First-principles data

| compound | case | theory | shortest bond length Ru-C [Å] | longest bond length Ru-C [Å] | bond length Ru-Mo (to the surface) [Å] | height above the adsorbate-free surface's top heavy atom [Å] |
|---|---|---|---|---|---|---|
| bare Mo(110) | Ru atom (bonded to 7 C, and to Mo of the surface) of intact adsorbed tricarbonyl(1,3-cyclohexadiene)ruthenium, coverage 0.89 per nm² | r²SCAN+rVV10 | 1.99 | 2.26 | 2.74 | 2.3 |